First-principles data

O₂SSeSr₂ in No. 9, +3% biaxial strain parallel to (001), zero out-of-plane strain by HSE06@PBE -> theoretical smallest valence-to-conduction band gap at the same k-point 2.449 eV
Mg3CdZn4O8 in Pm by PBEsol+D3(BJ) -> me* 0.20 mₑ
AlAsPTl in No. 9 by PET-OMat-S (machine-learned potential) -> enthalpy of formation -0.19 eV/atom
GeN₄SiSn in No. 6, (001)-plane biaxial strain: -1% by PBE+D3(BJ) -> theoretical smallest valence-to-conduction band gap at the same k-point 1.559 eV